Computed values

1. GaAl3As4 (space group Amm2): PBEsol (remark: doubtful) long-wavelength refractive index n<sub>∞</sub> averaged over polarisation directions 3.239; vs experimental value: Al0.75Ga0.25As (alloy, F-43m): refractive index = 3.027 (film, at 1550 nm, m-line grating coupling)